Computed values

| formula | symmetry | case | functional | result |
|---|---|---|---|---|
| SrGe₂Si₂O₇ | R3̄, No. 148 | - | r2SCAN meta-GGA | ΔE_f -2.56 eV per atom |
| Zn₂(SeO₃)(SeO₄) | P1, No. 1 | - | HSE06 hybrid DFT | calculated lowest direct bandgap 5.44 eV; calculated E_gap with SO coupling 5.02 eV |
| Al3SbTe3 | R3m | - | r2SCAN meta-GGA | net magnetic moment μ 0.00 μB per atom |
| Ni₇O₈ | Cmmm, No. 65 | - | r2SCAN+U | theoretical density 6.28 g/cm3; energy above the lowest-energy combination of other phases 23 meV per atom |
| Ag₂GaAlO₄ | Pc, No. 7 | - | r2SCAN meta-GGA | volume 13.2 Å³/atom |
| Hf6Si | I4/mcm | no spin | r2SCAN meta-GGA | ΔE_f -0.25 eV per atom |
| FeAl3N4 | P-42m | - | r2SCAN meta-GGA | G-modulus 108 GPa; modulus of elasticity 276 GPa |
| LiCuTe | P63mc | - | r2SCAN+rVV10 | calculated band gap 1.38 eV |